SiMeCl3 adsorbed on amorphous Al2O3 with 7.2 OH per nm², adsorbed as the whole molecule, 0.90 per square nanometre; ωB97M-V//r²SCAN+rVV10 (remark: not checked against measurements; one small patch, and a learned potential made the glass; the surface is metastable, as it has a lower form; at best metastable, as a reacted form is lower in r2SCAN+rVV10; a bond of the surface opens); binding energy to the surface (negative if bound): -0.91 eV
the gas-phase reaction InCl2(NHEt) → InHCl2 + HN=CHMe; CCSD(T)//PBE0-D3(BJ) (remark: not checked against measurements); heat of reaction at 298 K (ΔH, negative if exothermic): 92.2 kJ mol⁻¹
gas-phase dissociation GaH3(NHMe2)⁻ (in loosely held pieces) → GaH2(NHMe2)⁻ (as loosely held pieces) + H; ωB97M-V//ωB97X-D3(BJ) (remark: not checked against measurements; the ion is at best metastable; a dipole-bound anion wouldn't show in this basis); energy change on dissociation at 0 K: 2.43 eV
Ru(Me-amd)(CO)2 adsorbed on Ru(0001), Me-amd: N,N'-dimethylacetamidinate; rev-vdW-DF2; Ru–C bond length in the adsorbate: 1.88 Å; max. C-O bond length (adsorbate): 1.26 Å; Ru–O bond length in the adsorbate: 2.16 Å